DFT results

| Formula | Space group | Theory | V/N [Å³ per atom] |
|---|---|---|---|
| LaNb3Ga2B4 | Pmmm | r²SCAN | 13.6 |
| Ba3Ni3As4 | C2/m | r²SCAN | 24.7 |
| Cs3SmSb2 | Pccm | r²SCAN+rVV10 | 50.8 |
| BiSbF | P21/c | r²SCAN+rVV10 | 25.0 |
| Ni4AlPSe4 | P-3m1 | r²SCAN+rVV10 | 17.4 |
| Cu3VO6 | P-1 | r²SCAN | 11.2 |
| Sn2Sb2O5 | C2221 | r²SCAN+rVV10 | 16.0 |
| Nb2Te5 | P2/m | r²SCAN+rVV10 | 28.4 |